DFT results

Q: What does DFT-r2SCAN give for tetragonal ZrPdPt2 in P4/mmm?
A: The ε_2^inter(0.5 eV) is 2.2, the ε_2^inter(0.75 eV) is 4.8, the ε_2^inter(1 eV) is 8.5, the ε_2^inter(1.25 eV) is 15, the ε_2^inter(1.5 eV) is 22 and the ε_2^inter(2 eV) is 44.

Task: estimate the r2SCAN+rVV10 result for rhombohedral Rb4Y3USe8 in R-3m.
Answer: absolute value of the spin moment μ_S at the U site (SOC included) 2.54 μ_B and net spin moment μ_S from a spin-orbit calculation 2.88 μB per formula unit

Task: estimate the DFT-r2SCAN result for rhombohedral Co4ZnSi3 in R3.
Answer: elastic tensor component C15 7.6 GPa

Task: estimate the DFT-r2SCAN result for monoclinic RbCuRuF6 in C2/c.
Answer: hole eff. mass (4° from bc-plane normal) 3.0 m0, hole effective mass along the b axis 8.9 m0 and hole effective mass m_h* at 4° from [001] 21 m0

Task: estimate the DFT-r2SCAN result for orthorhombic Na2DyWO4(PO4) in Ibca.
Answer: closest P–O contact distance 1.53 Å, closest W–O contact distance 1.77 Å, closest Dy–O contact distance 2.27 Å and closest Na–O contact distance 2.27 Å

Task: estimate the DFT-r2SCAN result for Ce2Cu5Zn2 in R-3m.
Answer: average volume of cerium atoms by Bader partitioning 20.7 Å³, average volume of copper atoms by Bader partitioning 15.1 Å³ and average volume of zinc atoms by Bader partitioning 15.8 Å³

Task: estimate the DFT-r2SCAN result for tetragonal CaYPd5Si2 in P4/mmm.
Answer: average volume of calcium atoms by Bader partitioning 11.7 Å³, average volume of yttrium atoms by Bader partitioning 14.7 Å³, average volume of palladium atoms by Bader partitioning 19.7 Å³ and average volume of silicon atoms by Bader partitioning 14.3 Å³

Q: What does DFT-r2SCAN give for hexagonal SrAg2 in P6/mmm?
A: The average Bader charge of Sr is 1.40 e and the average Bader charge of Ag is -0.70 e.